Calculations on monoclinic ZrTiTa4Si12 (space group P2) with r2SCAN yield a formation energy of -0.48 eV atom⁻¹.

Calculations on monoclinic Na2Cu4S3 (space group C2/m) with r2SCAN yield a formation energy of -0.64 eV atom⁻¹.